DFT results

When Sb₂InSn (space group #123) ((001)-plane biaxial strain: -3%) is calculated with PET-OMAD-S (machine-learned potential), the E_strained − E_unstrained is 24.02 meV atom⁻¹ and the average of the two in-plane principal stresses (tension taken as positive) is -4.972 GPa. We ran rVV10 on C₁₄Cl₈S₂ (space group #14) and found that its E_form is -0.11 eV/atom. When BiSn₂LaO₆ (space group #148) is calculated with PBE0@PBE, the computed bandgap energy is 2.89 eV. We ran MACE-MPA-0 (machine-learned potential) on SnNi₃ (space group #194) (uniaxial [0001] strain of +2%) and found that its E_strained − E_unstrained is 3.331 meV atom⁻¹ and its longitudinal stress in uniaxial tension (+) or compression (−) is 4.121 GPa. We ran r²SCAN on MgCd₅SSe₅ (space group #156) and found that its volume is 27.9 Å3/atom. When InB₃NP₃ (space group #6) (at 3 GPa) is calculated with r²SCAN, the D(E) averaged from about 0.2 eV below to about 0.2 eV above EF is 0.182 states/eV per atom. When Al₃P₂As (space group #156) is calculated with GW (G0W0 from LDA), the computed bandgap energy is 1.85 eV. When Fe₃MnLa₂As₄ (space group #115) is calculated with GGA-PBEsol (remark: not the ground state), the net magnetic moment μ is 0.40 μ_B/atom. We ran r²SCAN on Hf₄BP₃ (space group #221) and found that its crystal density is 10.05 g cm⁻³, its average nearest-neighbor distance ⟨dNN⟩ is 2.566 angstrom, its lattice parameter a is 5.131 angstrom and its average distance from the P site to its 6 nearest neighbors is 2.566 angstrom. When Bi₈PtZnRh₂ (space group #139) is calculated with OFR2, the D(E) averaged from about 0.4 eV below to about 0.4 eV above EF is 0.359 states/eV per atom. When TiSrN₂O₈ (space group #15) is calculated with CAM-B3LYP, the computed bandgap energy is 6.98 eV. We ran SevenNet-0 (machine-learned potential) on Ni2Ag2In5Bi (space group P3m1) (+1.5% biaxial strain in the (0001) plane) and found that its volume is 22.0 Å3/atom. When AlIr₆Sc₅ (space group #71) is calculated with r²SCAN, the bulk modulus B is 190 GPa. We ran r²SCAN on Pb₂Si₆C₇Ge (space group #160) and found that its crystal density is 5.769 g cm⁻³, its average nearest-neighbor distance ⟨dNN⟩ is 1.970 angstrom, its lattice parameter a is 3.317 angstrom, its lattice constant c is 67.05 angstrom and its average distance from the Pb site to its 4 nearest neighbors is 2.186 angstrom. When PtAsS (space group #198) is calculated with HSE, the computed bandgap energy is 0.00 eV. We ran HSE on WHgO₄ (space group #88) and found that its effective mass of electrons is 0.58 m_e.